First-principles data

conversion of surface-bound cyclo[C(CH)CHCHCHCH] to cyclo[C(C)CHCHCHCH] by O adatoms, with OH* as co-product, on Rh(100) was studied in optB88-vdW//rev-vdW-DF2 (remark: not checked against measurements), where its reaction energy with each species adsorbed separately equals -0.05 eV.
the aqueous equilibrium [Ge(H2O)4]²⁺ + HPO4²⁻ ⇌ [Ge(H2PO4)(OH)(H2O)] + 2 H2O (ligand, in any protonation state: phosphate) was studied in r²SCAN-D4/SMD//B3LYP-D4 with no outer waters (remark: the same calculation in ωB97M-V/SMD missed its lab check; the method's mean absolute error on like measurements is 10.1 log units), where its lg K for complex formation at 25 °C equals 32.2.
a free-standing (101) slab of tetragonal (P42/nmc) ZrO2 with 6 cation layers (indexed on a 3.6 × 3.6 × 5.2 Å cell, bare, doped with 1 Al for Zr and 1 F for O per 45 Å² cell, dopants in the middle layers) was studied in r²SCAN+rVV10 (remark: not checked against measurements), where its layer-resolved mean bond-vector change on doping, cation layer 1 from either surface, face-averaged equals 0.14 Å, its layer-resolved mean bond-vector change on doping, cation layer 2 from either surface, face-averaged equals 0.12 Å and its layer-resolved mean bond-vector change on doping, cation layer 3 from either surface, face-averaged equals 0.18 Å.
a Pca2_1 Hf0.5Zr0.5O2 (101) slab in vacuum (8 cation layers) (c-axis polarization, alternating hafnium and zirconium planes, H2O uptake of 3 per 37 Å² per side) was studied in r²SCAN+rVV10 (remark: not checked against measurements; it may have no barrier to the lower form; sensitive to the arrangement of H; only metastable; the k-mesh can miss a band edge), where its electron affinity from the bulk CBM at the positive polar surface equals 0.49 eV.